Computed values

r2SCAN+rVV10 run on Li3BaSr2Bi3 in P63/mcm finished: crystallographic density D_x = 5.82 g cm⁻³, E_coh = 3.07 eV per atom
r2SCAN+U run on O5VZn3 in P-1 finished: computed energy gap = 1.75 eV